Simulation summary

r²SCAN on r²SCAN+rVV10 geometries gives an F atom (in F5W; bonded to W; accepting 2 H bonds from N; one of 4 alike) of the adsorbed product of the step N-H* + WF6 → N-WF5* + HF on TiN(111) with a full NH adlayer extending the nitrogen sublattice (areal coverage of 1.08 per square nanometer) (remark: an idealized termination; the product may have lower forms) a ground-state Bader charge of F of -0.65 e, a Bader charge on core-ionised F, counting the hole's positive charge of 0.01 e, an adsorbate Bader electron gain in the core-hole state (overstates charge transfer) of 0.73 and a peak-to-peak variation of the initial-state fluorine 1s shift among like atoms of 0.10 eV.
r²SCAN on r²SCAN+rVV10 geometries predicts that an F atom (bonded to Cl) of intact adsorbed ClF3 on HfO2(-111) (monoclinic, clean surface) (areal coverage of 0.76 per square nanometer) (remark: at best metastable, as a reacted form is lower) has a ground-state Bader charge of F of -0.44 e.
r²SCAN on r²SCAN+rVV10 geometries gives an F atom (bonded to W; F-W 1.87 Å) of intact adsorbed WF6 on bare W(110) surface (areal coverage of 0.88 per square nanometer) (remark: at best metastable, as a reacted form is lower) a ground-state Bader charge of F of -0.59 e.
r²SCAN on r²SCAN+rVV10 geometries gives an F atom (bonded to Ti of the surface; F-surface Ti 1.95 Å) of reacted NF3 (split into NO (with O from the slab, with no bond to the surface) and 3 × F (on Ti)) on pristine (101) facet of anatase TiO2 (areal coverage of 0.86 per square nanometer) (remark: other products may be lower; less sure, as electrons probably drifted into a level that the hole pulls down) a Bader charge on core-ionised F, counting the hole's positive charge of 0.02 e and an adsorbate Bader electron gain in the core-hole state (overstates charge transfer) of 0.37.
r²SCAN on r²SCAN+rVV10 geometries gives an F atom (bonded to P of the surface) of reacted SF6 (split into F3S (with no bond to the surface), 2 × F (on In) and F (on P)) on bare InP(110) (coverage 0.68 per nm²) (remark: other products may be lower) a ground-state Bader charge of F of -0.81 e, a Bader charge on core-ionised F, counting the hole's positive charge of -0.05 e and an adsorbate Bader electron gain in the core-hole state (overstates charge transfer) of 0.21.
r²SCAN on r²SCAN+rVV10 geometries gives an F atom (in C2HF3O2; bonded to C; one of 3 alike) of reacted CF3COOH (inserted into a surface Si-N bond) on amorphous Si2N2O with 1.7 NH2, 3.4 OH and 3.4 NH per nm² (coverage 0.85 per nm²) (remark: one small patch, and a learned potential made the glass; the surface is metastable, as it has a lower form; other products may be lower) a ground-state Bader charge of F of -0.66 e, a Bader charge on core-ionised F, counting the hole's positive charge of 0.07 e, an adsorbate Bader electron gain in the core-hole state (overstates charge transfer) of 0.18 and a peak-to-peak variation of the initial-state fluorine 1s shift among like atoms of 0.09 eV.
r²SCAN gives a complex of a F substitutional on O and a La substitutional on Hf in ordered Hf0.5Zr0.5O2 [#7] (polar orthorhombic phase, Hf and Zr in alternate (001) planes, charge 0, on the O site with 2 Hf at 2.04 to 2.13 Å and 1 Zr at 2.17 Å, atom: F with 1 Hf at 2.10 Å, 1 Zr at 2.26 Å, 1 La at 2.44 Å and 3 O at 2.57 to 2.71 Å, part of the defect) a ground-state Bader charge of F of -0.80 e.
r²SCAN predicts that a complex of a F substitutional on S and a Nb substitutional on Mo in 2H-MoS2 (2H polytype, at the measured lattice, charge 0, atom: F with 2 Mo at 2.21 Å, 1 Nb at 2.22 Å and 1 S at 2.82 Å, part of the defect) has a ground-state Bader charge of F of -0.72 e.
r²SCAN predicts that a complex of a La substitutional on Ca and the F self-interstitial in cubic CaF2 (net charge 0 e) has a Bader effective charge of an individual F atom at a distance of 1.2 Å from the defect center of -0.82 e, an avg. Bader charge (4 F sites, 2.1 Å from defect center) of -0.82 e, an avg. Bader charge (2 Ca sites, 3.0 Å from defect center) of 1.70 e, an avg. Bader charge (4 F sites, 3.3 Å from defect center) of -0.84 e and an avg. Bader charge (4 F sites, 3.4 Å from defect center) of -0.84 e.
r²SCAN predicts that an added F atom (bonded to 1 Al at 1.91 Å and 1 Ta at 2.21 Å with an angle of 173°; 2.1 Å into the amorphous Al2O3 from the electrode's outer plane) at F on O's site (2.1 Å into the amorphous Al2O3 from the electrode's outer plane) in a stack of sandwich of non-crystalline Al2O3 between TaN(001) slabs (oxygen content raised by 4.8 atoms per nm²) (remark: one small model of the interface; the stack has a lower, rebuilt form) has a ground-state Bader charge of F of -0.89 e and an electron gain on the core-hole atom in bands within about 1 eV of the Fermi level of 0.00.
r²SCAN on r²SCAN+rVV10 geometries gives an F atom (bonded to Al of the surface; one of 2 alike) of reacted NF3 (split into N (on Al) and 3 × F (on Al)) on bare Al(111) surface (areal coverage of 0.91 per square nanometer) (remark: other products may be lower) a ground-state Bader charge of F of -0.86 e, a Bader charge on core-ionised F, counting the hole's positive charge of -0.05 e, an adsorbate Bader electron gain in the core-hole state (overstates charge transfer) of 0.26 and a peak-to-peak variation of the initial-state fluorine 1s shift among like atoms of 0.19 eV.
r²SCAN on r²SCAN+rVV10 geometries predicts that an F atom (bonded to Cu of the surface; one of 2 alike) of reacted NF3 (split into NO (with O from the slab, with no bond to the surface) and 3 × F (on Cu)) on bare Cu2O(111) surface (areal coverage of 0.81 per square nanometer) (remark: another termination may be more stable; the surface is metastable, as it has a lower form; includes a rearrangement of the slab; other products may be lower; less sure, as electrons probably drifted into a level that the hole pulls down) has a Bader charge on core-ionised F, counting the hole's positive charge of 0.00 e and an adsorbate Bader electron gain in the core-hole state (overstates charge transfer) of 0.36.
r²SCAN on r²SCAN+rVV10 geometries gives an F atom (bonded to C, and to Zr of the surface; F-C 1.44 Å, F-surface Zr 2.56 Å; one of 2 alike) of intact adsorbed hexafluorobutadiene on bare monoclinic ZrO2(-111) (coverage 0.75 per nm²) (remark: at best metastable, as a reacted form is lower) a ground-state Bader charge of F of -0.67 e, a Bader charge on core-ionised F, counting the hole's positive charge of 0.03 e, an adsorbate Bader electron gain in the core-hole state (overstates charge transfer) of 0.24 and a peak-to-peak variation of the initial-state fluorine 1s shift among like atoms of 0.24 eV.
r²SCAN on r²SCAN+rVV10 geometries gives an F atom (in F4Mo; bonded to Mo, and to Al of the surface; F-Mo 2.24 Å, F-surface Al 1.78 Å) of reacted MoF6 (split into F4Mo (on Al and N) and 2 × F (on Al)) on bare AlN(10-10) (coverage 1.08 per nm²) (remark: other products may be lower) a ground-state Bader charge of F of -0.81 e, a Bader charge on core-ionised F, counting the hole's positive charge of -0.04 e and an adsorbate Bader electron gain in the core-hole state (overstates charge transfer) of 0.27.
r²SCAN on r²SCAN+rVV10 geometries predicts that an F atom (in F5W; bonded to W, and to Co of the surface; F-W 2.01 Å, F-surface Co 2.09 Å; one of 2 alike) of the adsorbed product of the step WF6 → WF5* + F* on bare Co(0001) (coverage 1.19 per nm²) (remark: the product may have lower forms) has a ground-state Bader charge of F of -0.68 e, a Bader charge on core-ionised F, counting the hole's positive charge of -0.03 e and an adsorbate Bader electron gain in the core-hole state (overstates charge transfer) of 0.67.
r²SCAN on r²SCAN+rVV10 geometries predicts that an F atom (bonded to W; one of 4 alike) of intact adsorbed WF6 on clean a-Al2O3 slab (areal coverage of 0.90 per square nanometer) (remark: one small patch, and a learned potential made the glass; partly dissociated, with a bond stretched by over 18%; at best metastable, as a reacted form is lower) has a ground-state Bader charge of F of -0.58 e and a peak-to-peak variation of the initial-state fluorine 1s shift among like atoms of 0.73 eV.